r2SCAN+rVV10 run on bare Pnma-NiSi(010) (shortest cell edge along b), surface Ni atom (bonded to 4 Si, and to Cl of the adsorbate; 0.2 Å above the adsorbate-free surface's top heavy atom) beside reacted AlMe2Cl (split into CH3AlCl (on Ni and Si) and CH3 (on Si)), adsorption density 0.89 nm⁻² (remark: the thin slab distorts; the surface is metastable, as it has a lower form; other products may be lower) finished: length of the shortest nickel–silicon bond = 2.25 Å, longest Ni–Si bond = 2.37 Å, d(Ni–Cl_ads) = 2.43 Å